Calculated properties

Ni(Me-amd)2 adsorbed on Al/Ni-terminated NiAl(110) precovered with 11.0 H per nm², 1.64 nm² cell, Me-amd: N,N'-dimethylacetamidinate by rev-vdW-DF2 -> shortest Ni(adsorbate)–Ni(surface) bond length 2.51 Å, nearest surface Al distance from adsorbate Ni 2.53 Å, nearest surface Al distance from adsorbate N 1.99 Å, longest nickel-nitrogen bond length in the adsorbate 1.95 Å, longest carbon-nitrogen bond length in the adsorbate 1.48 Å, C–C bond length in the adsorbate 1.51 Å